Calculated properties

With PBEsol on HSE06 geometries, we obtain for a B–F defect pair ($\mathrm{B_{Si}}$–$\mathrm{F_{C}}$) in 4H-silicon carbide (4H polytype, charge +1, spin 1/2, on the hexagonal site of Si and the quasi-cubic site of C, about C1 symmetry, nucleus: Si with 3 C at 1.84 to 1.85 Å, with the most spin) (remark: this charge is never the stable one; the isotropic part lacks core polarization) a Si-29 contact hyperfine constant of -195 MHz and an A$_{dip}$(²⁹Si) (A∥ = A$_{iso}$ + 2A_dip) of -48.0 MHz.